Simulation summary

We ran r2SCAN meta-GGA on Mg/Ta co-substituted AlN in the layered hexagonal phase, kept flat, with cation-site fractions of 25% and 12.5%, respectively (clamped to the wurtzite phase's (0001) plane at +2% biaxial strain, one quasi-random Al30Mg12Ta6N48 cell) (remark: not checked against measurements) and found that its energy referenced to the wurtzite film is 113.2 meV per formula unit.
We ran DFT-LDA on layered hexagonal (held flat) GaN with Y on 8.33% of the cation sites (clamped to the wurtzite phase's (0001) plane at +2% biaxial strain, one quasi-random Ga44Y4N48 cell) (remark: not checked against measurements) and found that its energy referenced to the wurtzite film is 411.0 meV per formula unit.
When h-BN-like Al0.75Sc0.25N with 16.7% Y substitution on the cation sublattice, layers constrained to be planar (clamped to the wurtzite phase's (0001) plane at +1% biaxial strain, one quasi-random Al28Sc12Y8N48 cell) is calculated with HSE06 on r²SCAN+rVV10 geometries (remark: not checked against measurements), the energy referenced to the wurtzite film is 181.4 meV per formula unit.
When h-BN-like GaN with 33.3% Y substitution on the cation sublattice, layers constrained to be planar (clamped to the wurtzite phase's (0001) plane at 0% biaxial strain, one quasi-random Ga32Y16N48 cell) is calculated with r²SCAN+rVV10 (remark: not checked against measurements), the energy referenced to the wurtzite film is 328.2 meV per formula unit.
We ran r2SCAN meta-GGA on h-BN-like AlN with 16.7% Lu substitution on the cation sublattice, layers constrained to be planar (clamped to the wurtzite phase's (0001) plane at -1% biaxial strain, one quasi-random Al40Lu8N48 cell) (remark: not checked against measurements) and found that its energy referenced to the wurtzite film is 459.3 meV per formula unit.
When layered hexagonal (held flat) AlN with B on 4.17% of the cation sites (clamped to the wurtzite phase's (0001) plane at 0% biaxial strain, one quasi-random Al46B2N48 cell) is calculated with r²SCAN+rVV10 (remark: not checked against measurements), the energy referenced to the wurtzite film is 426.3 meV per formula unit.
We ran DFT (PBEsol) on h-BN-like Al0.75Sc0.25N with 8.33% Ga substitution on the cation sublattice, layers constrained to be planar (clamped to the wurtzite phase's (0001) plane at +2% biaxial strain, one quasi-random Al32Sc12Ga4N48 cell) (remark: not checked against measurements) and found that its energy referenced to the wurtzite film is 145.4 meV per formula unit.
When h-BN-like Al0.75Sc0.25N with 8.33% B substitution on the cation sublattice, layers constrained to be planar (clamped to the wurtzite phase's (0001) plane at +3% biaxial strain, one quasi-random Al32Sc12B4N48 cell) is calculated with DFT (PBEsol) (remark: not checked against measurements), the energy referenced to the wurtzite film is 84.9 meV per formula unit.
We ran HSE06 on r²SCAN+rVV10 geometries on h-BN-like Al0.67Sc0.33N with 16.7% B substitution on the cation sublattice, layers constrained to be planar (clamped to the wurtzite phase's (0001) plane at 0% biaxial strain, one quasi-random Al24Sc16B8N48 cell) (remark: not checked against measurements) and found that its energy referenced to the wurtzite film is 209.7 meV per formula unit.
We ran HSE06 on r²SCAN+rVV10 geometries on h-BN-like AlN with 16.7% Sc substitution on the cation sublattice, layers constrained to be planar (clamped to the wurtzite phase's (0001) plane at -1% biaxial strain, one quasi-random Al40Sc8N48 cell) (remark: not checked against measurements) and found that its energy referenced to the wurtzite film is 403.8 meV per formula unit.
We ran HSE06 on r²SCAN+rVV10 geometries on planar layered-hexagonal AlN, constrained flat (clamped to the wurtzite phase's (0001) plane at +1% biaxial strain) (remark: not checked against measurements) and found that its energy referenced to the wurtzite film is 353.6 meV per formula unit.
We ran DFT (PBEsol) on h-BN-like AlN with 8.33% La substitution on the cation sublattice, layers constrained to be planar (clamped to the wurtzite phase's (0001) plane at -2% biaxial strain, one quasi-random Al44La4N48 cell) (remark: not checked against measurements) and found that its energy referenced to the wurtzite film is 522.7 meV per formula unit.
We ran r2SCAN meta-GGA on layered hexagonal (held flat) GaN with La on 16.7% of the cation sites (clamped to the wurtzite phase's (0001) plane at -1% biaxial strain, one quasi-random Ga40La8N48 cell) (remark: not checked against measurements) and found that its energy referenced to the wurtzite film is 449.2 meV per formula unit.
When layered hexagonal (held flat) AlN with Y on 16.7% of the cation sites (clamped to the wurtzite phase's (0001) plane at -3% biaxial strain, one quasi-random Al40Y8N48 cell) is calculated with DFT-LDA (remark: not checked against measurements), the energy referenced to the wurtzite film is 558.8 meV per formula unit.
We ran DFT-LDA on layered hexagonal (held flat) Al0.75Sc0.25N with La on 8.33% of the cation sites (clamped to the wurtzite phase's (0001) plane at -1% biaxial strain, one quasi-random Al32Sc12La4N48 cell) (remark: not checked against measurements) and found that its energy referenced to the wurtzite film is 360.0 meV per formula unit.
When h-BN-like AlN with 50% Sc substitution on the cation sublattice, layers constrained to be planar (clamped to the wurtzite phase's (0001) plane at +2% biaxial strain, one quasi-random Al24Sc24N48 cell) is calculated with r²SCAN+rVV10 (remark: not checked against measurements), the energy referenced to the wurtzite film is 14.6 meV per formula unit.
We ran HSE06 on r²SCAN+rVV10 geometries on h-BN-like Al0.67Sc0.33N with 8.33% B substitution on the cation sublattice, layers constrained to be planar (clamped to the wurtzite phase's (0001) plane at +2% biaxial strain, one quasi-random Al28Sc16B4N48 cell) (remark: not checked against measurements) and found that its energy referenced to the wurtzite film is 137.9 meV per formula unit.
We ran DFT-LDA on layered hexagonal (held flat) AlN with B on 16.7% of the cation sites (clamped to the wurtzite phase's (0001) plane at -1% biaxial strain, one quasi-random Al40B8N48 cell) (remark: not checked against measurements) and found that its energy referenced to the wurtzite film is 410.2 meV per formula unit.
We ran DFT (PBEsol) on h-BN-like AlN with 8.33% Lu substitution on the cation sublattice, layers constrained to be planar (clamped to the wurtzite phase's (0001) plane at +3% biaxial strain, one quasi-random Al44Lu4N48 cell) (remark: not checked against measurements) and found that its energy referenced to the wurtzite film is 162.6 meV per formula unit.
We ran DFT-LDA on planar layered-hexagonal ZnO, constrained flat (clamped to the wurtzite phase's (0001) plane at -1% biaxial strain) (remark: not checked against measurements) and found that its energy referenced to the wurtzite film is 331.6 meV per formula unit.
We ran DFT-LDA on h-BN-like AlN with 33.3% Lu substitution on the cation sublattice, layers constrained to be planar (clamped to the wurtzite phase's (0001) plane at +1% biaxial strain, one quasi-random Al32Lu16N48 cell) (remark: not checked against measurements) and found that its energy referenced to the wurtzite film is 221.2 meV per formula unit.
When layered hexagonal (held flat) GaN with B on 4.17% of the cation sites (clamped to the wurtzite phase's (0001) plane at -2% biaxial strain, one quasi-random Ga46B2N48 cell) is calculated with r2SCAN meta-GGA (remark: not checked against measurements), the energy referenced to the wurtzite film is 604.3 meV per formula unit.
We ran DFT-LDA on h-BN-like GaN with 8.33% B substitution on the cation sublattice, layers constrained to be planar (clamped to the wurtzite phase's (0001) plane at +2% biaxial strain, one quasi-random Ga44B4N48 cell) (remark: not checked against measurements) and found that its energy referenced to the wurtzite film is 425.3 meV per formula unit.
We ran HSE06 on r²SCAN+rVV10 geometries on h-BN-like GaN with 8.33% Lu substitution on the cation sublattice, layers constrained to be planar (clamped to the wurtzite phase's (0001) plane at 0% biaxial strain, one quasi-random Ga44Lu4N48 cell) (remark: not checked against measurements) and found that its energy referenced to the wurtzite film is 516.6 meV per formula unit.
We ran r2SCAN meta-GGA on h-BN-like AlN with 8.33% In substitution on the cation sublattice, layers constrained to be planar (clamped to the wurtzite phase's (0001) plane at -1% biaxial strain, one quasi-random Al44In4N48 cell) (remark: not checked against measurements) and found that its energy referenced to the wurtzite film is 555.5 meV per formula unit.
When h-BN-like AlN with 41.7% Sc substitution on the cation sublattice, layers constrained to be planar (clamped to the wurtzite phase's (0001) plane at -2% biaxial strain, one quasi-random Al28Sc20N48 cell) is calculated with DFT (PBEsol) (remark: not checked against measurements), the energy referenced to the wurtzite film is 254.5 meV per formula unit.
When layered hexagonal (held flat) GaN with Y on 16.7% of the cation sites (clamped to the wurtzite phase's (0001) plane at -1% biaxial strain, one quasi-random Ga40Y8N48 cell) is calculated with HSE06 on r²SCAN+rVV10 geometries (remark: not checked against measurements), the energy referenced to the wurtzite film is 486.1 meV per formula unit.
When h-BN-like AlN with 16.7% La substitution on the cation sublattice, layers constrained to be planar (clamped to the wurtzite phase's (0001) plane at -1% biaxial strain, one quasi-random Al40La8N48 cell) is calculated with DFT-LDA (remark: not checked against measurements), the energy referenced to the wurtzite film is 458.4 meV per formula unit.
We ran r²SCAN+rVV10 on layered hexagonal (held flat) AlN with In on 16.7% of the cation sites (clamped to the wurtzite phase's (0001) plane at -3% biaxial strain, one quasi-random Al40In8N48 cell) (remark: not checked against measurements) and found that its energy referenced to the wurtzite film is 723.3 meV per formula unit.
When layered hexagonal (held flat) GaN with Gd on 16.7% of the cation sites (clamped to the wurtzite phase's (0001) plane at +1% biaxial strain, one quasi-random Ga40Gd8N48 cell) is calculated with r2SCAN meta-GGA (remark: not checked against measurements), the energy referenced to the wurtzite film is 412.7 meV per formula unit.
When h-BN-like AlN with 8.33% Gd substitution on the cation sublattice, layers constrained to be planar (clamped to the wurtzite phase's (0001) plane at +2% biaxial strain, one quasi-random Al44Gd4N48 cell) is calculated with HSE06 on r²SCAN+rVV10 geometries (remark: not checked against measurements), the energy referenced to the wurtzite film is 286.3 meV per formula unit.
When h-BN-like GaN with 41.7% Sc substitution on the cation sublattice, layers constrained to be planar (clamped to the wurtzite phase's (0001) plane at 0% biaxial strain, one quasi-random Ga28Sc20N48 cell) is calculated with HSE06 on r²SCAN+rVV10 geometries (remark: not checked against measurements), the energy referenced to the wurtzite film is 268.4 meV per formula unit.